Computed values

a-InGaZnO₄, Zn atom (bonded to 4 O at 1.87 to 2.07 Å), quenched structure 7, no defects
functional: r²SCAN with semicore states
remark: such values missed their lab check; a learned potential made the glass; the sign means little, as η is near 1
⁶⁷Zn C_Q: 23.5 MHz

amorphous In-Ga-Zn oxide (In:Ga:Zn = 5:1:6), Zn atom (bonded to 4 O; 2.64 Å from the defect) at an O vacancy (charge 0; the missing O was bonded to 2 In and 2 Zn; nearest metals In at 1.4 Å, Zn at 2.2 Å, Zn at 2.6 Å, Zn at 2.6 Å and In at 2.7 Å)
functional: HSE06 on r²SCAN geometries
remark: such values missed their lab check; a learned potential made the glass
⁶⁷Zn C_Q: 20.2 MHz

amorphous Ga-Zn mixed oxide with a molar Ga-to-Zn ratio of 1:1, Zn atom (bonded to 4 O at 1.93 to 2.03 Å), quenched structure 1, no defects
functional: LAK on r²SCAN geometries
remark: such values missed their lab check; a learned potential made the glass
⁶⁷Zn C_Q: -11.0 MHz

amorphous oxide with a metal composition of In:Ga:Zn = 1:1:4, Zn atom (bonded to 4 O; 2.45 Å from the defect) at interstitial H (charge +1; as a hydroxyl; nearest metals Zn at 2.4 Å, Ga at 2.5 Å, Zn at 2.7 Å, Zn at 2.7 Å and Zn at 2.7 Å)
functional: DFT-r2SCAN
remark: such values missed their lab check; a learned potential made the glass; includes a lasting rearrangement of the glass; the sign means little, as η is near 1
⁶⁷Zn C_Q: -15.8 MHz
ηQ: 0.98

amorphous In-Zn mixed oxide with a molar In-to-Zn ratio of 2:1, Zn atom (bonded to 4 O; 2.76 Å from the defect) (the higher in coupling of 2 such) at an O vacancy holding two H (charge +2; as one H on metal and a hydroxyl; the missing O was bonded to 2 In and 2 Zn; nearest metals In at 2.0 Å, Zn at 2.1 Å, In at 2.7 Å, Zn at 3.3 Å and Zn at 3.4 Å)
functional: LAK on r²SCAN geometries
remark: such values missed their lab check; a learned potential made the glass
⁶⁷Zn C_Q: 21.9 MHz

amorphous Ga-Zn mixed oxide with a molar Ga-to-Zn ratio of 1:2, Zn atom (bonded to 4 O at 1.92 to 2.12 Å), quenched structure 1, no defects
functional: r²SCAN with semicore states
remark: such values missed their lab check; a learned potential made the glass
⁶⁷Zn C_Q: -21.0 MHz

amorphous In-Zn oxide (In:Zn = 1:1), Zn atom (bonded to 4 O; 3.94 Å from the defect) at an O vacancy (charge 0; the missing O was bonded to 2 In and 1 Zn; nearest metals In at 1.7 Å, Zn at 2.0 Å, In at 2.2 Å, In at 3.1 Å and Zn at 3.8 Å)
functional: LAK on r²SCAN geometries
remark: such values missed their lab check; a learned potential made the glass
⁶⁷Zn C_Q: 28.5 MHz

amorphous oxide with a metal composition of In:Ga:Zn = 1:1:2, Zn atom (bonded to 4 O at 1.88 to 2.00 Å), quenched structure 3, no defects
functional: r²SCAN with semicore states
remark: such values missed their lab check; a learned potential made the glass
⁶⁷Zn C_Q: -22.0 MHz

amorphous oxide with a metal composition of In:Ga:Zn = 1:3:2, Zn atom (bonded to 4 O at 1.93 to 2.05 Å) (the higher in coupling of 2 such), quenched structure 2, no defects
functional: DFT-r2SCAN
remark: such values missed their lab check; a learned potential made the glass
⁶⁷Zn C_Q: 25.4 MHz
ηQ: 0.67

amorphous In-Zn mixed oxide with a molar In-to-Zn ratio of 1:3, Zn atom (bonded to 4 O; 3.65 Å from the defect) at an O vacancy (charge 0; the missing O was bonded to 1 In and 3 Zn; nearest metals Zn at 1.7 Å, Zn at 1.9 Å, In at 2.2 Å, Zn at 2.4 Å and Zn at 3.1 Å)
functional: DFT-r2SCAN
remark: such values missed their lab check; a learned potential made the glass; it may ionize in a larger cell
⁶⁷Zn C_Q: 40.9 MHz
ηQ: 0.44

amorphous oxide with a metal composition of In:Ga:Zn = 2:1:1, Zn atom (bonded to 4 O; to 5 O without the defect; 2.05 Å from the defect) at an O vacancy (charge 0; the missing O was bonded to 2 Ga and 1 Zn; nearest metals Ga at 1.4 Å, Ga at 1.5 Å, Zn at 2.1 Å, Ga at 2.8 Å and Ga at 3.7 Å)
functional: HSE06 on r²SCAN geometries
remark: such values missed their lab check; a learned potential made the glass
⁶⁷Zn C_Q: -43.3 MHz

amorphous In-Zn mixed oxide with a molar In-to-Zn ratio of 1:5, Zn atom (bonded to 4 O; 2.54 Å from the defect) at an O vacancy (charge +2; the missing O was bonded to 2 In and 2 Zn; nearest metals In at 1.8 Å, Zn at 2.2 Å, Zn at 2.5 Å, In at 2.9 Å and Zn at 3.2 Å)
functional: HSE06 on r²SCAN geometries
remark: such values missed their lab check; a learned potential made the glass
⁶⁷Zn C_Q: 28.2 MHz

amorphous oxide with a metal composition of In:Ga:Zn = 3:1:1, Zn atom (bonded to 4 O; to 5 O without the defect; 2.08 Å from the defect) at an O vacancy (charge 0; the missing O was bonded to 2 In and 1 Zn; nearest metals In at 2.0 Å, Zn at 2.1 Å, In at 2.6 Å, In at 2.7 Å and Ga at 3.4 Å)
functional: LAK on r²SCAN geometries
remark: such values missed their lab check; a learned potential made the glass; it may ionize in a larger cell
⁶⁷Zn C_Q: -14.3 MHz

amorphous oxide with a metal composition of In:Ga:Zn = 2:1:2, Zn atom (bonded to 4 O; 3.84 Å from the defect) at interstitial H (charge -1; as H on metal; nearest metals Zn at 1.5 Å, Zn at 1.9 Å, Zn at 2.3 Å, In at 2.7 Å and Zn at 3.3 Å)
functional: DFT-r2SCAN
remark: such values missed their lab check; a learned potential made the glass; usually not the lowest form at this charge; includes a lasting rearrangement of the glass
⁶⁷Zn C_Q: 28.6 MHz
ηQ: 0.17

amorphous oxide with a metal composition of In:Ga:Zn = 1:2:1, Zn atom (bonded to 4 O; 3.41 Å from the defect) at an O vacancy holding one H (charge +1; as H on metal; the missing O was bonded to 1 In, 2 Ga and 1 Zn; nearest metals Zn at 1.9 Å, In at 2.0 Å, Ga at 2.4 Å, Ga at 2.9 Å and Ga at 3.2 Å)
functional: DFT-r2SCAN
remark: such values missed their lab check; a learned potential made the glass; includes a lasting rearrangement of the glass; the sign means little, as η is near 1
⁶⁷Zn C_Q: 15.6 MHz
ηQ: 0.92